Computed values

DFT-r2SCAN run on Sc3Mg4Al [Immm] finished: density of states at the Fermi level = 0.68 per eV per atom